{"formula": "5-fold site on the ScF3(100) surface", "case": "ligand transfer F* + AlCl(CH3)2 → CH3* + AlFCl(CH3), which hands CH3 to a top Sc atom (originally bonded to 5 F; already with 1 CH3 in place of as many F), 1.62 nm² cell", "xc": "ωB97M-V//r2SCAN+rVV10", "remark": "not checked against measurements", "adsorption energy before reaction (negative if bound) [eV]": -2.36}
{"formula": "amorphous In-Ga-Zn-O (In:Ga:Zn = 3:1:1)", "case": "O atom (bonded to 2 In and 3 Zn; to 2 In and 2 Zn without the defect; 3.58 Å from the defect) at interstitial H (charge -1; as H on metal; nearest metals Zn at 1.7 Å, In at 1.8 Å, Zn at 2.8 Å, Ga at 3.1 Å and In at 3.2 Å)", "xc": "r2SCAN meta-GGA", "remark": "such values missed their lab check; a learned potential made the glass; usually not the lowest form at this charge", "quadrupole coupling C_Q of ¹⁷O [MHz]": 2.73, "field-gradient asymmetry η": 0.78}
{"formula": "monoclinic HfO2", "sg": "#14", "case": "C_O–Ca_Hf, charge 0, spin 1, on the O site with 3 Hf at a mean 2.08 Å, about C1 symmetry", "xc": "HSE06 hybrid DFT", "net spin on all the C atoms [electrons]": 1.25, "net spin on all the Ca atoms [electrons]": 0.04, "net spin on all the Hf atoms [electrons]": 0.21, "net spin on all the O atoms [electrons]": 0.50}
{"formula": "α-quartz SiO2", "case": "P_Si–V_Si, net spin 1 μB at charge 0 and 0 μB at charge -1, in a metastable form at charge 0", "xc": "DD-r2SCAN", "remark": "such values missed their lab check", "emission width at 0 K (electron capture at charge 0) [eV]": 0.87}
{"formula": "amorphous In-Ga-Zn-O (In:Ga:Zn = 1:3:6)", "case": "Zn atom (bonded to 4 O; 3.97 Å from the defect) at interstitial H (charge +1; as a hydroxyl; nearest metals Zn at 2.3 Å, Ga at 2.5 Å, Ga at 2.6 Å, Zn at 2.7 Å and Ga at 3.1 Å)", "xc": "r2SCAN meta-GGA", "remark": "such values missed their lab check; a learned potential made the glass", "quadrupole coupling C_Q of ⁶⁷Zn [MHz]": 22.6, "field-gradient asymmetry η": 0.51}
{"formula": "partially Cl-substituted Ge(110):H (one H per top Ge atom, 2.2 H nm⁻² exchanged for Cl)", "case": "removal of one surface atom as GeCl(g), 1.36 nm² cell", "xc": "RPBE//r2SCAN+rVV10", "remark": "not checked against measurements; an upper bound", "removal energy (at the easiest site found, with any ligands taken from the surface) [eV]": 3.02}
{"formula": "amorphous In-Ga-Zn-O (In:Ga:Zn = 1:2:1)", "case": "metal with a share of the trapped electrons at an O vacancy (charge 0)", "xc": "r2SCAN meta-GGA", "remark": "such values missed their lab check, which had only other elements; a learned potential made the glass; some sites include a lasting rearrangement of the glass", "size of the quadrupole coupling C_Q of ¹¹⁵In (mean over the 4 sites where it's bonded to 5 O) [MHz]": 179}
{"formula": "third transition state in the aqueous cleavage of the Si-Si bond of SiF3-SiH2OH (a cluster model of silicon) by F⁻", "case": "3 further explicit waters, etchant at 1 mol/L, associative path; at this point: 4 H transfers", "xc": "ωB97M-V/SMD//B3LYP-D4", "intrinsic atomic orbital charge on the central Si [e]": 2.08, "intrinsic atomic orbital charge on the leaving Si [e]": 0.20}